4H-SiC (P6_3mc, no. 186), N at the C position (N_C) (site 2 of 2), 1 in 16 | revPBE (remark: doubtful) | net spin magnetization integrated over the cell: 0.188 Bohr magnetons | largest atomic spin magnetic moment: 0.010 Bohr magnetons
V2MoO8 (vanadium molybdenum oxide) (Cm, no. 8), freestanding sheet, 1 layer | r2SCAN+rVV10 | cleaving energy: 0.49 J/m^2